At the PBEsol ΔSCF on r2SCAN+rVV10 geometries level, a surface Cu atom (bonded to O, and to O of the adsorbate; 0.6 Å below the adsorbate-free surface's top heavy atom; one of 2 alike) beside reacted hexafluoroacetylacetone (enol) (split into C5HF6O2 (on Cu) and H (on O)) on bare Cu2O(111) (coverage 0.81 per nm²) (remark: its lab check passed, but had no case like this; another termination may be more stable; the surface is metastable, as it has a lower form; includes a rearrangement of the slab; other products may be lower; less sure for a transition metal in a compound) shows a core-level Cu 2p3/2 binding-energy shift (relative to the substrate's own line) of 0.23 eV.

At the PBEsol (partly with r2SCAN force constants) + T-matrix and Boltzmann transport level, a Mg interstitial defect (Mg_i) in aluminum antimonide (q = +2, defect density 1×10²⁰ cm⁻³, without phonon-carrier scattering) (remark: the same calculation in r2SCAN missed its lab check on dopants that give free carriers; the defect's scattering is probably a little low) shows a lattice thermal conductivity at 300 K (with only the defect's force-constant change, as if it had no mass) of 29.9 W/(m K).

According to LAK + Landauer transport, B at the Σ11 (113)[1-10] symmetric tilt grain boundary in bcc W (interstitial, 1.0 solute atoms per nm²) (remark: the same calculation in r2SCAN missed its lab check on pure metals' clean boundaries; may not be converged) has a specific resistance added to the clean boundary's of 0.020 fΩ m², a specific resistance of 1.50 fΩ m², a mean electron reflection probability of 53.0 % and a Landauer conductance per area of 0.3540 ×10¹⁵ S/m².

At the HSE06 on r2SCAN geometries level, an O atom (neighbours Zn at 1.89 Å (which has 3 O), Zn at 1.89 Å (4 O), Zn at 1.90 Å (4 O); 3.46 Å from the defect) at an O vacancy with one H 2.2 Å away (charge -1; as H on metal; the missing O was bonded to 4 Zn; the metals nearest to the vacant site are Zn at 1.6 Å, Zn at 1.6 Å, Zn at 1.9 Å, Zn at 2.3 Å and Zn at 3.4 Å) in amorphous In-Zn mixed oxide with a molar In-to-Zn ratio of 1:5 (remark: such values missed their lab check; a learned potential made the glass; it may ionize in a larger cell; metals trap two of the electrons, and in HSE06 such forms are almost never as stable as charge +1) shows a quadrupole coupling C_Q of ¹⁷O of 4.46 MHz and a field-gradient asymmetry η of 0.33.

According to r2SCAN with HSE06 band edges, a substitutional Sr impurity at the B site (Sr_B) in Al7BN8 (No. 8) (ordered alloy, elemental reference states for all atomic chemical potentials) (remark: not converged with the cell's size; not checked against measurements) has a formation energy with Fermi level in mid gap of 0.51 eV and a most stable charge with Fermi level in mid gap of -1 e.

At the PW6B95-D3(BJ)//ωB97X-D3(BJ) level, the reactant complex of the gas-phase protolysis MoH2(EtCp)2 + HI → MoH(EtCp)2I + H2 (S = 0) (remark: not checked against measurements) shows an enthalpy at 298 K relative to the separated reactants of -34.3 kJ/mol.

According to rev-vdW-DF2, Rh(acac)(CO)2 on Rh(111) at a precoverage of 15.9 Zn per nm² (1.57 nm² cell, acac: acetylacetonate) has a net Bader charge on the adsorbate of -0.13 e, a work function change on adsorption of -0.45 eV and a highest harmonic wavenumber of the adsorbate of 3108 cm-1.

At the DD-PBE0 on HSE06 geometries level, a substitutional Fe impurity at the Ga site neighboring the N self-interstitial (Fe_Ga–N_i) in gallium(III) nitride (charge +2, spin 2, about C1 symmetry, nucleus: Ga with 4 N at 1.93 to 1.96 Å, 3.18 Å from the atom with the most spin) (remark: may be spin-contaminated; the isotropic part lacks core polarization) shows an isotropic ⁶⁹Ga hyperfine coupling a of 8.29 MHz and an axial ⁶⁹Ga hyperfine coupling b (A∥ = a + 2b) of 1.30 MHz.